First-principles data

Within r²SCAN, the neutral point defect V_Ti in Ba8ZrTi7O24 (I4mm) (Ti-rich) is found to have a formation energy of 13.22 eV.

AgHgCd2InTeS4 (P1) was studied in r2SCAN+rVV10, where its shear modulus equals 14 GPa and its Young's modulus equals 39 GPa.

Within r²SCAN, Y3ZrTiSn3 (P-6c2) is found to have a density of 6.25 g/cm³, an energy above competing phases of 31 meV/atom, a cohesive energy of 4.78 eV/atom and a states at Fermi level of 0.35 per eV per atom.

Within r2SCAN+rVV10, NaTlF4 (P6_3mc) is found to have a magnetic moment of 0.00 μB per atom.

ScZrW2MoC5 (Pm) was studied in LDA, where its bulk modulus equals 322 GPa.

The (001) facet of ferrous oxide (P-1) was studied in r2SCAN+U+rVV10, where its surface energy equals 1.13 J/m².

Within r²SCAN, LaIrSi (P2_13) (elements: metals) is found to have an energy of the cheapest swap of two unlike atoms of 2.50 eV.

Within r²SCAN, Ca2Ru2Al2B (C2/m) is found to have a magnetic moment of 0.00 μB per atom.

Within r²SCAN, Cs3Cu3P2 (R-3m) is found to have a volume of 28.9 Å³ per atom.

Within HSE06, GaTeI (P3m1) is found to have a theoretical band gap of 1.70 eV.

Ti5PtB8 (P-6m2) was studied in r²SCAN, where its formation energy equals -1.04 eV per atom.

Within r²SCAN, HfCo2 (P6_3/mmc) is found to have a density of 12.08 g/cm³, an energy above competing phases of 48 meV/atom, a cohesive energy of 5.54 eV/atom and a states at Fermi level of 0.86 per eV per atom.